{"compound": "trigonal Al-Cu compound Al₂Cu", "space_group": "P3̄m1", "system": "neutral v_Cu defect, 27 atoms/cell", "method": "PBE", "average nearest-neighbor outward relaxation at the defect site [Å]": -0.011, "displacement d_max of the most displaced host atom [Å]": 0.074}
{"compound": "La2Ti2SiO9", "space_group": "C2/m", "system": "neutral La vacancy (7-fold site), 28-atom cell", "method": "PBEsol", "average nearest-neighbor outward relaxation at the defect site [Å]": 0.163, "displacement d_max of the most displaced host atom [Å]": 0.599}
{"compound": "rhombohedral aluminum gallium oxide AlGaO₃", "space_group": "R3c", "system": "neutral v_Al defect, 40 atoms/cell", "method": "r2SCAN", "average nearest-neighbor outward relaxation at the defect site [Å]": 0.172, "displacement d_max of the most displaced host atom [Å]": 0.340}
{"compound": "monoclinic Ag-Cu-Al compound AgCu₄Al₅", "space_group": "Cm", "system": "neutral Ag_Cu defect (next to 2 Ag, 7 Al and 3 Cu), 30 atoms/cell", "method": "PBEsol", "average nearest-neighbor outward relaxation at the defect site [Å]": 0.051, "displacement d_max of the most displaced host atom [Å]": 0.093}
{"compound": "monoclinic AsBeGeP", "space_group": "Pm", "system": "neutral v_P defect (next to 3 Be and 1 Ge), 32 atoms/cell", "method": "PBE", "average nearest-neighbor outward relaxation at the defect site [Å]": 0.259, "displacement d_max of the most displaced host atom [Å]": 0.514}
{"compound": "rhombohedral AlInNSb", "space_group": "R3m", "system": "neutral In_Al defect, 28 atoms/cell", "method": "r2SCAN", "average nearest-neighbor outward relaxation at the defect site [Å]": 0.149, "displacement d_max of the most displaced host atom [Å]": 0.187}
{"compound": "monoclinic Cd₂S₄SeZn₃", "space_group": "Cm", "system": "neutral v_S defect (next to 1 Cd and 3 Zn), 30 atoms/cell", "method": "PBE", "average nearest-neighbor outward relaxation at the defect site [Å]": 0.010, "displacement d_max of the most displaced host atom [Å]": 0.774}
{"compound": "trigonal hafnium tantalum carbide HfTa₂C₃", "space_group": "P3̄m1", "system": "neutral v_Ta defect, 24 atoms/cell", "method": "PBE", "average nearest-neighbor outward relaxation at the defect site [Å]": 0.059, "displacement d_max of the most displaced host atom [Å]": 0.070}
{"compound": "HfTaNb2C4", "space_group": "P4mm", "system": "neutral Nb vacancy (site 1 of 2), 32-atom cell", "method": "r2SCAN", "average nearest-neighbor outward relaxation at the defect site [Å]": 0.032, "displacement d_max of the most displaced host atom [Å]": 0.078}
{"compound": "ScCu2InO4", "space_group": "P-3m1", "system": "neutral Sc-on-Cu antisite, under -1% of biaxial strain in the (0001) plane, 32-atom cell", "method": "PBE", "average nearest-neighbor outward relaxation at the defect site [Å]": 0.104, "displacement d_max of the most displaced host atom [Å]": 0.123}
{"compound": "TiP-type AsZr", "system": "neutral v_Zr defect, 32 atoms/cell", "method": "r2SCAN", "average nearest-neighbor outward relaxation at the defect site [Å]": -0.055, "displacement d_max of the most displaced host atom [Å]": 0.104}
{"compound": "MgAgAs-type AuPbY", "system": "neutral Au_Y defect, 24 atoms/cell", "method": "r2SCAN", "average nearest-neighbor outward relaxation at the defect site [Å]": -0.028, "displacement d_max of the most displaced host atom [Å]": 0.042}